DFT results

HSE06+D3 gives monoclinic PS2 (space group No. 5) (on the lattice of AsS2) a mean distance to the nearest neighbour of 2.102 Å and a mean distance from the P site to its 3 nearest neighbours of 2.139 Å.
HSE06 predicts that trigonal MnBeSeTe (space group No. 156) (on the lattice of ZnBeSeTe) has a mean distance to the nearest neighbour of 2.376 Å and a mean distance from the Mn site to its 4 nearest neighbours of 2.570 Å.
r²SCAN gives rhombohedral Sc2SbS (space group No. 166) (on the lattice of Sc2BiS) a mean distance to the nearest neighbour of 2.748 Å and a mean distance from the Sb site to its 6 nearest neighbours of 2.919 Å.
r²SCAN predicts that rhombohedral In5Al2N3P4 (space group No. 160) (on the lattice of In5Al2N3As4) has a mean distance to the nearest neighbour of 2.314 Å and a mean distance from the P site to its 4 nearest neighbours of 2.464 Å.